DFT results

Calculations on aq. HO2⁻ oxidation of Si(GeH3)(OH)2-GeH3 (Si-Ge bond, cluster model for SiGe) (microsolvated by 6 additional H2O, c(etchant) = 1 mol/L, oxidation in multiple steps) with ωB97M-V/SMD//B3LYP-D4 (remark: this method missed its lab check; ωB97M-V's barriers for Ge and SiGe are far above those from measured etch rates) yield a gas-phase electronic term ΔE‡_gas of the Gibbs energy of activation at 25 °C of 16.3 kJ/mol, a continuum solvation contribution to the Gibbs energy of activation at 25 °C of 22.5 kJ/mol, a zero-point energy contribution to the Gibbs free energy of activation at 25 °C of -1.4 kJ/mol, a thermal enthalpy component of the free energy barrier at 25 °C of -1.4 kJ/mol and a contribution of the entropy of activation to ΔG‡ at 25 °C (−TΔS‡) of 2.6 kJ/mol.

With r2SCAN+rVV10, we obtain for La,Ta-codoped polar orthorhombic HfO2 (Pca2₁) with 6.25% La and 6.25% Ta on the cation sites ((001) thin film, in-plane biaxial strain +2%, one Hf28La2Ta2O64 quasirandom supercell, homogeneous ferroelectric switching along the polar/spacer layer-exchange path) (remark: not checked against measurements; the path passes a structure below both polar states; the band's highest image may be no saddle) a switching barrier Eb of 13.4 meV per formula unit.

With HSE06-D3(BJ)//r2SCAN+rVV10, we obtain for the reaction ZrCp(NMe2)3 → Zr(C5H5)(NMe2)2* + NMe2* (dissociative adsorption) on bare HfO2(-111) in the monoclinic phase (periodic surface cell, 1.31 nm²) (remark: not checked against measurements) a ΔE_rxn from the separated reactants to the product of -3.67 eV.

With LDA on r2SCAN+rVV10 geometries, we obtain for a free-standing (011) film of 8 cation layers cut from polar orthorhombic (Pca21) Hf0.5Zr0.5O2 (polar axis c, Hf and Zr in alternate planes, with 1 × (F⁻ added on the positive face and O replaced by F on the negative face) per 37 Å² cell) (remark: not checked against measurements; the bare film is only metastable) a reaction energy ΔEr of the bare film with HF, releasing H2O, per pair of charges placed on the faces (negative if exothermic) of -3.757 eV.

Calculations on H_i near SiO2 on polar-face 4H-SiC (model 3) (2.4 Å into the amorphous SiO2 from interface 2, the C face, (000-1), of 4H-SiC against SiO2, bonded to 1 O at charge +1, bonded to 1 O at charge -1, Fermi level at the VBM of 4H-SiC, against H2 molecules) with HISS (remark: one site in one model; its depth differs with its charge; not checked against measurements) yield a defect formation energy in charge state +1 of -1.25 eV.

With HSE06 on r2SCAN geometries, we obtain for an In atom (neighbours O at 2.13, 2.15, 2.17, 2.19 and 2.46 Å; H at 1.84 Å; nearest metal In at 2.98 Å; 1.84 Å from the defect) at an O vacancy holding one H (charge +1; as H on metal; the missing O was bonded to 3 In and 2 Zn; nearest metals Zn at 1.9 Å, In at 2.1 Å, In at 2.5 Å, In at 2.7 Å and Zn at 2.7 Å) in amorphous In-Zn oxide (In:Zn = 1:2) (remark: such values missed their lab check, which had only other elements; a learned potential made the glass) a QCC C_Q for In-115 of 210 MHz and a quadrupolar asymmetry of 0.30.

Calculations on the reaction Al(C2H5)2(hfac)* → Al(C2H5)(hfac)* + C2H5* on Al/Cu-terminated η2-CuAl(001) (axes b < c < a) (hfac: hexafluoroacetylacetonate) with harmonic transition-state theory on optB88-vdW//rev-vdW-DF2 (remark: the same calculation in rev-vdW-DF2 missed its lab check on barriers) yield a 200 °C forward rate constant, log10(k/s⁻¹) of 6.0, a 300 °C forward rate constant, log10(k/s⁻¹) of 7.1, a 400 °C forward rate constant, log10(k/s⁻¹) of 7.9, a log10 of the site-normalized backward rate constant in s⁻¹ at unit coverages, 300 °C of 0.0 and a log10 γ at 300 °C, γ = reaction probability per gas-surface collision of 0.0.

Calculations on an N atom (bonded to 4 Ga at 1.90 to 2.01 Å; 2.3 Å from the defect's centre; 6.0 Å into the GaN from the interface at the N face (000-1) of GaN) at interstitial H (charge -1; 4.6 Å into the GaN from the interface at the N face (000-1) of GaN) in a stack of Si3N4 on polar-face GaN with PBEsol ΔSCF on HSE06 geometries (remark: atoms' shifts narrowly missed their lab check; one small model of the interface) yield a N 1s BE shift (reference: mean line position inside defect-free GaN) of -0.60 eV, a N 1s ΔBE (initial-state part, ref. mean BE inside GaN without the defect) of -0.57 eV and a screening contribution to the N 1s core-level shift, referenced to the average inside the GaN without the defect of -0.03 eV.

Calculations on the surface step chd* → cyclo[CH2CHCHCHCHCH]* + H* on the Rh(111) surface carrying 9.9 preadsorbed F per nm² (1.01 nm² cell, chd: 1,3-cyclohexadiene) with harmonic transition-state theory on optB88-vdW//rev-vdW-DF2 (remark: the same calculation in rev-vdW-DF2 missed its lab check on clean surfaces' barriers; may be too fast, as any rise to the separated fragments isn't counted) yield a 200 °C forward rate constant, log10(k/s⁻¹) of 12.5, a 300 °C forward rate constant, log10(k/s⁻¹) of 12.6 and a 400 °C forward rate constant, log10(k/s⁻¹) of 12.7.

Calculations on an ordered monolayer of the thiol C11H24OS (R-SH → RS* + ½ H2, R = 11-hydroxyundecyl) on clean RuAl(110) surface (1-molecule cell, 3.99 molecules/nm²) with r2SCAN+rVV10 on rev-vdW-DF2 geometries (remark: this kind of calculation missed its lab check; r2SCAN+rVV10's magnetism here may be an artefact; such changes were mostly too negative) yield a ΔWF upon coating of -1.20 eV.

Calculations on C substituting for O next to C substituting for O (CO–CO) in sapphire (aluminium oxide) (charge 0, C1 symmetry, local vibrational mode: the only one, mainly a stretch of C-C) with r²SCAN yield a proportion of the vibrational mode's kinetic energy carried by the other atom of the defect's C pair of 0.51, a fractional contribution of one of the defect's two carbon atoms to the kinetic energy of the mode of 0.47 and an angle of the mode eigenvector to the crystallographic c axis at the second of the defect's two carbon atoms of 36 °.

Calculations on amorphous Si3N4 with one added Nb atom (charge state 0, ground-state site in each structural model, averaged over models) with r²SCAN (remark: not checked against measurements; a learned potential made the glass; the guest binds to a flaw of the glass in some cells) yield an incorporation energy with respect to bulk Nb of 1.28 eV and an E_sol vs. isolated Nb atom of -5.14 eV.

Calculations on an In atom (bonded to 5 O; 2.66 Å from the defect) at interstitial H (charge +1; as a hydroxyl; nearest metals Zn at 2.3 Å, In at 2.6 Å, In at 2.7 Å, In at 2.8 Å and In at 3.0 Å) in amorphous indium-zinc oxide (2:1 In:Zn) with LAK on r2SCAN geometries (remark: such values missed their lab check, which had only other elements; a learned potential made the glass; the sign means little, as η is near 1) yield a QCC C_Q for In-115 of -208 MHz.

Calculations on the removal of one surface atom as PdF2(g) on bare Pd(111) following fluorine adsorption, 22.9 × 10¹⁴ cm⁻² F added (0.79 nm^2 surface supercell) with rev-vdW-DF2//r2SCAN+rVV10 (remark: not checked against measurements; a rebuilt layer, which a real surface needn't reach; an upper bound; its electronic state is in doubt; r2SCAN+rVV10's magnetism here may be an artefact) yield a ΔE_removal at the most favorable site found, with any ligands drawn from the surface of 2.50 eV.

With r2SCAN + T-matrix and Boltzmann transport, we obtain for an Au interstitial (Au_{i}) in 4H-carborundum (4H, q = +1, without phonon-carrier scattering, n_def = 1×10²⁰ cm⁻³) (remark: this method missed its lab check on dopants that give free carriers; the defect's scattering is probably a little low; rough, as a distortion around the defect is nearly unstable; its structure depends on the supercell's size) an average phonon-defect scattering rate at 2 THz of 66 ns⁻¹, an average phonon-defect scattering rate at 3 THz of 29 ns⁻¹, an average phonon-defect scattering rate at 4 THz of 37 ns⁻¹, an average phonon-defect scattering rate at 6 THz of 140 ns⁻¹, an average phonon-defect scattering rate at 8 THz of 120 ns⁻¹ and an average phonon-defect scattering rate at 12 THz of 140 ns⁻¹.

With r²SCAN, we obtain for In2O3 (Ia-3) with S on 2.08% of the O sites (9.5×10²⁰ cm⁻³) (periodic array of neutral dopants, at the undoped r2SCAN lattice, no spin-orbit coupling) (remark: not checked against measurements) a conduction-band velocity normalised to the undoped value, after correction for supercell folding, at the energy to which one electron per dopant would fill the band of 1, a fraction of spectral weight remaining in the unfolded conduction band at the one-electron-per-dopant filling level of 97 %, a contribution of sulfur orbitals to the conduction band at the hypothetical Fermi surface for one electron per dopant of 1.2 % and a projected weight of the undoped conduction band on the atom to be replaced, at the level one electron per dopant would reach of 0.9 %.